{"formula": "Pd2Au6Al", "sg": "C2/m", "case": "(110) surface, 8.7 Å film", "xc": "PBEsol", "density of states within about 0.2 eV of the Fermi level [states/eV per atom]": 0.412}
{"formula": "Ga2Al2BAs5 (11-20) surface", "sg": "R3m, #160", "case": "7.8 Å thick", "xc": "PBEsol", "ionization potential [eV]": 5.1}
{"formula": "Ir3InAl2", "sg": "P4/mmm, #123", "xc": "HSE06", "density of states within about 0.2 eV of the Fermi level [states/eV per atom]": 0.229}
{"formula": "YSc4Pd5", "sg": "P4/mmm", "case": "(110) surface, 4.7 Å film", "xc": "HSE06", "remark": "doubtful: it includes the strain energy of another functional's geometry", "surface energy [J/m²]": 1.1}
{"formula": "MgZnSSe (11-20) surface", "sg": "R3m, #160", "case": "8.0 Å thick", "xc": "PET-OMAD-S+D3(BJ) (machine-learned potential)", "surface energy [J/m²]": 0.7}
{"formula": "Ni4Au3In2", "sg": "C2/m, #12", "xc": "HSE06", "volume [Å³ per atom]": 15}
{"formula": "RuNbO4 (110) surface", "sg": "I41md, #109", "case": "7.2 Å thick", "xc": "HSE06", "remark": "doubtful", "electron affinity [eV]": 6.1}
{"formula": "TaRu3B", "sg": "Pm-3m", "case": "neutral Ta vacancy, 35-atom cell", "xc": "r2SCAN", "density of states within about 0.4 eV of the Fermi level [states/eV per atom]": 0.479}